Computed values

1. SiSb4Se7 [P-3m1], on the lattice of SiBi4Se7: r²SCAN+rVV10 incompressibility 22 GPa
2. monoclinic Mg2Sn3O8 [C2/m, monoclinic]: r2SCAN incompressibility 128 GPa
3. tetragonal Co4NiAl3 [P4mm, tetragonal]: EAM (force field) (remark: doubtful: it relaxed to a cell whose proportions differ from the given one's by over 8%) incompressibility 169 GPa
4. orthorhombic ZrCo5 [Cmmm, orthorhombic]: r2SCAN (remark: doubtful) incompressibility 176 GPa
5. tetragonal Fe5Si [P4/mmm, tetragonal]: PBEsol (remark: doubtful: it relaxed to a cell whose proportions differ from the given one's by over 8%) incompressibility 214 GPa
6. rhombohedral SrPb2Br6 [R-3m, rhombohedral]: rVV10 incompressibility 18 GPa
7. trigonal AlSbSe2Te [P3m1, trigonal]: rev-vdW-DF2 incompressibility 37 GPa
8. LaBiCu2O4 [P-3m1], on the lattice of LaYCu2O4: HSE06 incompressibility 137 GPa
9. tetragonal lead molybdate [I41/a, tetragonal], at 16 GPa: PET-MAD-S 1.6 (machine-learned potential) incompressibility 137 GPa [expt.: PbMoO4 (scheelite type, I41/a): bulk modulus 64 GPa (high-pressure unit-cell compression)]
10. GeSi3 [P-4m2], on the lattice of SnSi3: MACE-MPA-0 (machine-learned potential) incompressibility 44 GPa
11. orthorhombic MgHg2Te3 [Imm2, orthorhombic]: PET-MAD-S 1.6 (machine-learned potential) incompressibility 38 GPa
12. orthorhombic zinc metagermanate [Amm2, orthorhombic]: rigid-ion Morse (force field) incompressibility 103 GPa
13. monoclinic YCuSe2 [C2/m, monoclinic]: PET-OMAD-S (machine-learned potential) incompressibility 55 GPa
14. tetragonal V5RhSi2 [P-4m2, tetragonal]: PET-OMat-S (machine-learned potential) incompressibility 192 GPa
15. monoclinic NaSbSe2 [C2/c, monoclinic]: MACE-MPA-0 (machine-learned potential) incompressibility 19 GPa
16. tetragonal WPd8 [I4/mmm, tetragonal]: GFN1-xTB (tight binding) incompressibility 156 GPa
17. orthorhombic BaPd2Ga [Pmmn, orthorhombic]: PBEsol incompressibility 56 GPa
18. NiAl [R-3m]: PBEsol incompressibility 158 GPa [expt.: NiAl (Pm-3m): bulk modulus 166 GPa]
19. monoclinic bismuth niobate [P2/c, monoclinic]: MACE-MPA-0 (machine-learned potential) incompressibility 115 GPa
20. monoclinic In3GaNSb3 [Pm, monoclinic]: PET-MAD-S 1.6 (machine-learned potential) incompressibility 53 GPa
21. rhombohedral Hg3ZnTe4 [R3m, rhombohedral]: LDA incompressibility 54 GPa
22. MnFePd2 [I4/mmm]: SevenNet-l3i5 (machine-learned potential) (remark: not the ground state) incompressibility 164 GPa
23. tetragonal Cr7Si [I4/mmm, tetragonal]: MACE-MPA-0 (machine-learned potential) incompressibility 212 GPa
24. rhombohedral BaPbI [R-3m, rhombohedral]: vdW-DF-cx incompressibility 18 GPa
25. tetragonal Hf4MoIr3 [I4/mmm, tetragonal]: PBEsol incompressibility 217 GPa
26. Cd4Ag5 [I4/mmm]: SevenNet-0 (machine-learned potential) incompressibility 73 GPa
27. tetragonal AgCd2AlS4 [I-42m, tetragonal]: PET-MAD-S 1.6+D3(BJ) (machine-learned potential) incompressibility 65 GPa
28. trigonal Mg2Ga2Te2Se3 [P-3m1, trigonal]: SevenNet-l3i5+D3(BJ) (machine-learned potential) incompressibility 34 GPa
29. UO3 [P6/mmm]: PET-OMat-S (machine-learned potential) incompressibility 206 GPa
30. Ti [Fm-3m]: HSE06 incompressibility 119 GPa [expt.: Ti (P63/mmc): bulk modulus 107.7 GPa (293 K)]
31. Au7Co [Fm-3m]: SevenNet-l3i5 (machine-learned potential) (remark: not the ground state) incompressibility 152 GPa
32. monoclinic AgCu2Ga5 [Cm, monoclinic]: PET-OMat-S (machine-learned potential) incompressibility 66 GPa